Calculated properties

Calculations on BaSr2V2O8 (R3m) with PET-OMAD-S+D3(BJ) (machine-learned potential) (remark: doubtful: the cell and its end members may not have kept one structure) yield an energy of mixing from Ba3V2O8 and Sr3V2O8 in the R-3m structure of 18.74 meV/atom.